When Si3C (P-6m2) is calculated with r2SCAN, the volume is 15.2 Å³/atom.